Simulation summary

formula	symmetry	system	functional	result	experimental value
Mn₃PdTe₄	No. 12	Li_Mn (next to 2 Mn and 6 Te), 1 in 12	PET-OMat-S (machine-learned potential)	substitution energy -1.48 eV	-
LaRhGe₃	No. 107	(100) surface, 6.7 Å film	DFT (PBE)	work function 3.93 eV	-
B3 AlAs	-	-	DFT (PBE)	energy of formation -0.49 eV per atom	formation enthalpy = -29 kcal/mol
In3N2As	P63mc	neutral As vacancy, 36-atom cell, from the pure elements	DFT (PBE)	defect formation energy -0.45 eV	-